According to DD-PBE0, an O vacancy in amorphous In-Ga-Sn-Zn oxide (In:Ga:Sn:Zn = 2:1:1:2) (24 electron-trapping sites sampled, Fermi level at the CBM) (remark: a learned potential made the glass; not checked against measurements) has a sites stable in the +2 charge state, as a share of all sites of 58 % and a sites stable in the 0 charge state, as a share of all sites of 42 %.